Calculated properties

orthorhombic Ti6NbBi (No. 38); r2SCAN meta-GGA; d ln M/d ln V: 3.23; bulk modulus under hydrostatic loading: 106 GPa
NaW2O2Br6 (Imm2); r2SCAN+U+rVV10; principal EFG component V_zz at the Na site: -0.08 ×10²¹ V/m²; EFG asymmetry (Na): 0.87; magnitude of the Na quadrupole coupling constant: 0.213 MHz; frequency of the uppermost Na NQR line: 0.119 MHz
tetragonal Ac2ZnTiO6 (No. 99); r2SCAN meta-GGA; electron eff. mass (ab plane): 15 mₑ; c-axis electron effective mass: 1.3 mₑ
tetragonal PtAg3 (No. 123); r2SCAN meta-GGA; mean Pt Bader volume: 18.1 Å^3; mean Ag Bader volume: 16.1 Å^3
cubic Ba4LaSn3O12 (No. 229), 119Sn Mössbauer spectrum; r2SCAN meta-GGA; Sn IS vs. CaSnO3 or SnO2: 0.21 mm/s; Sn Mössbauer ΔE_Q: 1.62 mm/s; principal EFG component V_zz at the Sn site: -19.5 ×10²¹ V/m²; EFG asymmetry (Sn): 0.00
orthorhombic Mg5InSn6 (No. 71); r2SCAN meta-GGA; L* value: 91; CIE 1976 a* coordinate: 2; CIELAB yellow-blue coordinate b*: 1; colour coordinate C* (CIELAB): 2
FeCo2GaN (P4/mmm); r2SCAN meta-GGA; L* value: 75; CIE 1976 a* coordinate: -2; CIELAB yellow-blue coordinate b*: 6; colour coordinate C* (CIELAB): 7
rhombohedral Ba3CaPdO6 (No. 167); r2SCAN meta-GGA; energy separation ΔE to the next valence band: 0.14 eV
orthorhombic Ca2CoRh4B4 (No. 69); r2SCAN meta-GGA; magnitude of the Co quadrupole coupling constant: 29.7 MHz; frequency of the uppermost Co NQR line: 6.36 MHz; principal EFG component V_zz at the B site: 0.85 ×10²¹ V/m²; EFG asymmetry (B): 0.91; magnitude of the B quadrupole coupling constant: 0.830 MHz; frequency of the uppermost B NQR line: 0.469 MHz
monoclinic KCaCdBr5 (No. 15); HSE06 hybrid DFT; computed band gap E_g: 4.56 eV
rhombohedral Cs4CdP2 (No. 166); r2SCAN+rVV10; convex hull distance ΔE_hull: 0.0 meV per atom; cohesive energy (E_coh): 2.12 eV/atom; crystal density: 3.79 g/cm³
orthorhombic MgPt2Sn2 (No. 59); r2SCAN meta-GGA; volume per atom: 19.8 Å3/atom
tetragonal Ca4SnS5 (No. 139); r2SCAN meta-GGA; Sn 5s orbital occupancy per atom: 1.9; VBM-referenced center of mass of the occupied Sn 5s partial DOS: -6.16 eV; Sn 5p orbital occupancy per atom: 1.7; S 3p orbital occupancy per atom: 5.3; VBM-referenced center of mass of the occupied S 3p partial DOS: -3.60 eV
La2B3Cl (P-6m2); r2SCAN meta-GGA; lanthanum 5d density of states at the Fermi energy per eV per lanthanum atom: 0.82; lanthanum 4f density of states at the Fermi energy per eV per lanthanum atom: 0.15; boron 2p density of states at the Fermi energy per eV per boron atom: 0.095; chlorine 3p density of states at the Fermi energy per eV per chlorine atom: 0.022
Fr2NaLuCl6 (Fm-3m); r2SCAN+rVV10; E_f: -2.50 eV/atom
orthorhombic Sr3Mo2N6 (No. 44); r2SCAN meta-GGA; B_0: 64 GPa
orthorhombic Ga2Te5 (digallium pentatelluride) (No. 36); r2SCAN+rVV10; distance between the nearest gallium and tellurium atoms: 2.57 Å; nearest-neighbour spacing d(Te–Te): 3.01 Å
Zr6WTe2 (P-62m); r2SCAN meta-GGA; m(W): 0.19 μ_B
La2Co7 (R-3m); r2SCAN+SOC; magnetocrystalline anisotropy constant: 0.67 MJ/m³; magnetic anisotropy energy (MAE): 0.083 meV per magnetic atom; magnetic anisotropy field H_K: 2.1 T; κ (magnetic hardness): 1.12; theoretical limit of the magnetic energy product (BH)_max: 132 kJ/m³; net spin magnetization: 0.82 T; vs experimental value: La2Co7 (P63/mmc): saturation moment per atom 0.733 μB
Sr3In4Bi4 (Immm); r2SCAN+rVV10; distance between the nearest indium and bismuth atoms: 3.01 Å; distance between the nearest strontium and bismuth atoms: 3.52 Å
tetragonal LaNi2SnSb (No. 129); r2SCAN meta-GGA; imaginary dielectric function ε_2 (interband only) at 0.5 eV: 43; imaginary dielectric function ε_2 (interband only) at 0.75 eV: 26; imaginary dielectric function ε_2 (interband only) at 1 eV: 18; imaginary dielectric function ε_2 (interband only) at 1.25 eV: 14; imaginary dielectric function ε_2 (interband only) at 1.5 eV: 13; imaginary dielectric function ε_2 (interband only) at 2 eV: 14
monoclinic Na3Ho2ScSe6 (No. 12); r2SCAN+rVV10; volume per atom: 24.1 Å3/atom
orthorhombic La2FeRu2 (No. 71), 99Ru Mössbauer spectrum; r2SCAN meta-GGA; Ru Mössbauer shift δ (w.r.t. Ru metal): 0.11 mm/s; quadrupolar coupling constant at the Ru nucleus: -0.93 mm/s; principal EFG component V_zz at the Ru site: -12.0 ×10²¹ V/m²; EFG asymmetry (Ru): 0.46
cubic U3Ni3Sb4 (No. 220); r2SCAN meta-GGA; principal EFG component V_zz at the Ni site: -1.18 ×10²¹ V/m²; EFG asymmetry (Ni): 0.25; magnitude of the Ni quadrupole coupling constant: 4.62 MHz; frequency of the uppermost Ni NQR line: 2.33 MHz; principal EFG component V_zz at the Sb site: -13.6 ×10²¹ V/m²; EFG asymmetry (Sb): 0.12